{"formula": "Al3Hf", "sg": "I4/mmm", "case": "freestanding NW (wire axis ∥ [100], D = 1.49 nm), D022 structure, 40 atoms per repeat, as Al30Hf10", "xc": "PBEsol on rescaled r2SCAN geometries", "remark": "not checked against measurements; partly reconstructed from the ideal cut", "formation energy per atom relative to the parent bulk crystal at 0 K [eV atom⁻¹]": 0.603, "excess energy normalized by the nominal surface area at 0 K [J m-2]": 2.12}
{"formula": "Os2Al3", "sg": "I4/mmm", "case": "free-standing 0.63 nm diameter [100] nanowire, 7 atoms per repeat, as Al4Os3", "xc": "PBEsol on rescaled r2SCAN geometries", "remark": "not checked against measurements", "per-atom excess energy E_exc vs. bulk (0 K, extra atoms vs. Os metal) [eV atom⁻¹]": 1.669, "excess energy per unit nominal surface area at 0 K with metallic osmium as the reference for surplus atoms [J m-2]": 3.07}
{"formula": "Ni2Si", "sg": "Pnma", "case": "free-standing 1.23 nm thick (100) film, 30 atomic layers, both faces Ni-terminated and cut 0.63 Å above the next Ni layer", "xc": "r²SCAN", "remark": "not checked against measurements", "formation energy per atom relative to the parent bulk crystal at 0 K [eV atom⁻¹]": 0.212, "excess energy normalized by the nominal surface area at 0 K [J m-2]": 1.97}
{"formula": "VSi2", "sg": "P6222", "case": "free-standing 0.61 nm diameter [0001] nanowire, 15 atoms per repeat, as V5Si10", "xc": "RPBE on rescaled r2SCAN geometries", "remark": "not checked against measurements; partly reconstructed from the ideal cut", "formation energy per atom relative to the parent bulk crystal at 0 K [eV atom⁻¹]": 0.863, "excess energy normalized by the nominal surface area at 0 K [J m-2]": 1.66}
{"formula": "Ta2Si", "sg": "I4/mcm", "case": "free-standing (110) nanofilm (thickness 0.73 nm), 7 atomic layers, both faces Ta-terminated and cut 0.75 Å above the next Si layer", "xc": "r²SCAN", "remark": "not checked against measurements", "E − E_bulk per atom (0 K, μ of excess atoms set to that of diamond-cubic Si) [eV atom⁻¹]": 0.598, "E_excess/A_nominal at 0 K (surplus atoms vs. diamond Si) [J m-2]": 2.17}
{"formula": "IrSi", "sg": "Pnma", "case": "freestanding NW (wire axis ∥ [010], D = 1.33 nm), 32 atoms per repeat, as Ir16Si16", "xc": "r²SCAN", "remark": "not checked against measurements", "formation energy per atom relative to the parent bulk crystal at 0 K [eV atom⁻¹]": 0.656, "excess energy normalized by the nominal surface area at 0 K [J m-2]": 2.47}
{"formula": "HfSi2", "sg": "Cmcm", "case": "free-standing 1.7 nm thick (010) film, 11 atomic layers, both faces Si-terminated and cut 2.10 Å above the next Hf layer", "xc": "RPBE on rescaled r2SCAN geometries", "remark": "not checked against measurements", "E − E_bulk per atom (0 K, μ of excess atoms set to that of diamond-cubic Si) [eV atom⁻¹]": 0.197, "E_excess/A_nominal at 0 K (surplus atoms vs. diamond Si) [J m-2]": 1.63}
{"formula": "TaN", "sg": "Fm-3m", "case": "free-standing 1.02 nm diameter [110] nanowire, 24 atoms per repeat, as Ta12N12", "xc": "r²SCAN", "remark": "not checked against measurements; magnetic here, unlike the bulk, perhaps spuriously", "formation energy per atom relative to the parent bulk crystal at 0 K [eV atom⁻¹]": 0.409, "excess energy normalized by the nominal surface area at 0 K [J m-2]": 1.57}
{"formula": "W2N", "sg": "I41/amd", "case": "freestanding NW (wire axis ∥ [100], D = 0.8 nm), 18 atoms per repeat, as W12N6", "xc": "r²SCAN", "remark": "not checked against measurements; partly reconstructed from the ideal cut", "formation energy per atom relative to the parent bulk crystal at 0 K [eV atom⁻¹]": 0.889, "excess energy normalized by the nominal surface area at 0 K [J m-2]": 2.36}